Computed values

Crystal, Symmetry, Case, Method, Result, experimental value
FeCoB2, No. 11, -, r2SCAN, ρ 7.24 g cm⁻³; energy relative to competing phases 39 meV per atom; D(E_F) 0.46 per eV per atom, -
La2MnH6, No. 225, -, r2SCAN, formation energy -0.5 eV per atom, -
TlCrO3, No. 62, -, HSE06, calculated min. direct gap 1.61 eV, -
Na2CaO2, No. 164, -, HSE06, calculated min. direct gap 4.36 eV, -
NaVO2, R-3m, (10-14) surface, r2SCAN, γ_surf 0.9 J m-2, -
Rb2LiMnH6, P-3m1, -, r2SCAN, ρ 2.70 g cm⁻³; energy relative to competing phases -22 meV per atom; cohesive energy 2.32 eV per atom, -
Mn3Ni, No. 139, -, revTPSS, ρ 8.43 g cm⁻³; D(E_F) 0.76 per eV per atom, -
VMn2B4, No. 71, -, r2SCAN, maximum atomic magnetic moment μ_max 2.28 Bohr magnetons; magnetic polarization J 0.93 T; spin polarization ratio at the Fermi energy (absolute value) 20 %; magnetic energy difference ΔE = E_other − E_FM (lowest-energy other order) 60 meV per magnetic atom, -
CsNbN2, No. 227, -, r2SCAN, net spin moment 0.0 Bohr magnetons per atom, -
antifluorite Ag2Te, -, -, r2SCAN, ρ 7.60 g cm⁻³; energy relative to competing phases 52 meV per atom; cohesive energy 2.72 eV per atom, "density 8 g/cm³ (β, cubic, X-ray); Ag2Te (P21/c): cohesive energy 2.82 eV per atom (heats of formation)"
VTcOF5·4H2O, No. 4, element: V, PBEsol+U+V, average linear-response Hubbard U 6.35 eV; mean extended Hubbard parameter V for metal–ligand pairs (linear response) 1.57 eV; d character of the VBM (PBEsol+U+V) 65 %, -
Fe5B2, No. 15, -, r2SCAN, shear modulus 86 GPa; modulus of elasticity in tension 226 GPa, -